DFT-HSE06 run on rhombohedral barium titanium oxide, Pd interstitial (Pdᵢ) (remark: a lower state may be missing; less sure for a partly filled d or f shell; a charge may not be stable; the host's gap is unsure; this method missed its lab check) finished: (3+/4+) defect level above the top of the valence band = 0.25 eV, (3+/4+) defect level below the bottom of the conduction band = 3.91 eV, (2+/3+) defect level above the top of the valence band = 0.28 eV, (2+/3+) defect level below the bottom of the conduction band = 3.88 eV
rev-vdW-DF2 run on the reaction CH3CH2OH* → CH2CH2OH* + H* on Rh(111) precovered with 2.5 Me-amd per nm², 1.57 nm² cell, Me-amd: N,N'-dimethylacetamidinate (remark: this method missed its lab check on clean surfaces' barriers; any barrier to entering the layer is left out) finished: apparent activation energy relative to the gas-phase reactant = 0.05 eV
RPBE on r²SCAN geometries run on HfC (hafnium monocarbide) (space group Fm3̄m), Mn dissolved, chemical potentials bounded by the elemental phases or spontaneous vacancy formation, competing compounds not considered (remark: the same calculation in r2SCAN missed its lab check) finished: activation energy for C-vacancy-mediated diffusion at equilibrium under Hf-rich conditions, referenced to the most stable site = 4.47 eV, activation energy for C-vacancy-mediated diffusion at equilibrium under C-rich conditions, referenced to the most stable site = 7.83 eV
DFT-HSE06 run on wurtzite AlN (space group P63mc), Ga on Al's site next to a vacancy of N, charge +2, spin 1/2, about Cs symmetry, nucleus: Al with 3 N at 1.83 to 1.84 Å, 3.39 Å from the atom with the most spin, mean of 2 alike (remark: the isotropic part lacks core polarization) finished: a_iso(²⁷Al) = 40.2 MHz, b(²⁷Al) = (A∥ − A_iso)/2 = 10.8 MHz
HSE06 on r²SCAN geometries run on In-Ga-Zn oxide (amorphous, 3:1:1 metal atomic ratio), In atom (bonded to 5 O and 1 H; to 5 O without the defect; 2.18 Å from the defect) at interstitial H (charge -1; as H on metal; nearest metals In at 1.8 Å, In at 2.2 Å, In at 2.8 Å, Ga at 3.6 Å and In at 3.6 Å) (remark: such values missed their lab check, which had only other elements; a learned potential made the glass; the structure isn't a minimum in HSE06; usually not the lowest form at this charge; includes a lasting rearrangement of the glass) finished: C_Q(¹¹⁵In) = -276 MHz
PBEsol on r²SCAN geometries run on IrO2 (space group P42/mnm), dissolved Mo, rich limits set by the pure elements or spontaneous vacancies, ignoring other compounds (remark: not checked against measurements) finished: Q_int (equilibrium, Ir-rich, from the most stable site) = 6.13 eV, Q_int (equilibrium, O-rich, from the most stable site) = 8.78 eV
HSE06 ΔSCF on r²SCAN+rVV10 geometries run on hydroxyl-terminated wurtzite ZnO(0001) with bridging OH at a surface density of 5.6 nm⁻², surface Zn atom (bonded to 3 O, and to Cl of the adsorbate; 1.3 Å below the adsorbate-free surface's top heavy atom) beside reacted SiHCl3 (split into Cl2HSi (on O) and Cl (on Zn)), adsorption density 0.92 nm⁻² (remark: its lab check passed, but had no case like this; the slab has an unscreened polarization field; the slab's own field lowers the top's lines by roughly 0.2 eV against the substrate's; its calibration, in a metal, may not carry over; other products may be lower) finished: Zn 2p3/2 binding energy (referenced to the vacuum level of the adsorbate-free surface, calibrated to one measured line) = 1024.14 eV
CCSD(T)//ωB97X-D3(BJ) run on gas-phase dissociative ionization of the AlF₃–pyridine complex to the pyridine radical cation, neutral AlF₃ and 2 electrons, py: pyridine (remark: not checked against measurements) finished: thermodynamic threshold (T = 0 K) = 11.03 eV
TASK on r²SCAN geometries run on Mn-doped ZnO (P63mc, 1.39% of Zn sites substituted, 5.9×10²⁰ cm⁻³), neutral dopants on a regular lattice, r2SCAN cell of the dopant-free crystal, SOC off (remark: not checked against measurements) finished: Mn character at the bottom of the conduction band = 0.5 %, difference in conduction band edge energy between spin channels (minority minus majority) = 0.034 eV
harmonic transition-state theory on optB88-vdW//rev-vdW-DF2 run on reaction MoCpCl* → MoCl* + (Cp)* on Mo(110) (remark: the same calculation in rev-vdW-DF2 missed its lab check on barriers; an adsorbate's ring lies on the surface, and has nearly left its metal) finished: log₁₀ of the forward rate constant kf (s⁻¹) at 200 °C = 8.4, log₁₀ of the forward rate constant kf (s⁻¹) at 300 °C = 9.2, log₁₀ of the forward rate constant kf (s⁻¹) at 400 °C = 9.7
RPBE//rev-vdW-DF2 run on reaction AlH3(N(CH3)3)* → AlH2(N(CH3)3)* + H* on Al/Rh-terminated RhAl(110) precovered with 3.0 CH2CHCH2 per nm², surface cell area 1.01 nm² finished: ETS − EIS, with the adsorbed reactant as initial state = 0.32 eV, apparent activation energy relative to the gas-phase reactant = -0.68 eV, change in transition-state energy from the clean surface, with both energies relative to the gas = 1.49 eV
DFT-r2SCAN run on Cl-terminated Si(100)-(2×1) (one Cl per dimer atom), one impact of a neutral 5 eV F atom, straight down the normal, aimed 1.91 Å off the Si atom sitting 1.2 Å below the top and 0.14 Å off the Si atom sitting 2.5 Å below the top, slab at 0 K, at the point of strongest force on the projectile (remark: not checked against measurements; one trajectory, not a mean) finished: system potential energy measured from that of the unperturbed target and the free projectile = 2.21 eV